Simulation summary

Compound  Space group  Case  Method  Result
Be2 Cd2 Hg1 S6 Zn1  No. 8  +2.25% shear strain between [100] and [010]  r2SCAN meta-GGA  energy relative to the unstrained cell 0.556 meV/atom; shear stress 0.385 GPa
LiLuAg  P-62m  -  DFT (PBEsol)  elastic constant C33 70.39 GPa; elastic constant C44 19.97 GPa; highest zone-centre vibration of the computed cell 383.8 cm⁻¹; Poisson's ratio (Hill average) 0.379; longitudinal speed of sound in a polycrystal 3.105 km/s; transverse speed of sound in a polycrystal 1.369 km/s
Mo-Ru compound MoRu₃  No. 221  -  SevenNet-0 (machine-learned potential)  highest zone-centre vibration of the computed cell 225.6 cm⁻¹
titanium tin platinum selenide (TiSnPtSe₆)  No. 156  +1.2% biaxial strain in the (0001) plane  rev-vdW-DF2  volume 23.9 Å³/atom
ordered Si₀.₂₅Ge₀.₇₅O₂  No. 81  -2.4% biaxial strain in the (001) plane  r2SCAN50  calculated smallest direct gap 10.14 eV; energy relative to the unstrained cell 2.279 meV/atom; mean in-plane stress, positive in tension -0.961 GPa
yttrium gold sulfide (YAuS₂)  No. 166  -  G0W0+BSE  binding energy of the lowest direct exciton 0.339 eV; energy of the lowest bright exciton 3.747 eV; refractive index at 589 nm with excitons 2.507
As1 Co2 S2 Sb1  No. 4  +3% uniaxial strain along [001]  MS1  energy relative to the unstrained cell 10.99 meV/atom; uniaxial stress, positive in tension 7.665 GPa
Cu1 Li1 Mg1 S4 Sn1  No. 82  +2% biaxial strain in the (001) plane  HSE06 hybrid DFT  calculated smallest direct gap 2.190 eV; energy relative to the unstrained cell 3.347 meV/atom; mean in-plane stress, positive in tension 1.227 GPa